First-principles data

formula & symmetry & system & method & ²⁵Mg NQCC [MHz] & N↑ − N↓ in the atom's Voronoi cell [electrons] \\
\hline
MgO & Fm-3m & Ni on Mg's site, charge -1, spin 1/2, about D2h symmetry, nucleus: Mg with 6 O at 2.05 to 2.11 Å, 4.2 Å from the atom with the most spin, mean of 2 alike & DD-PBE0 on HSE06 geometries & -2.03 & 0.002 \\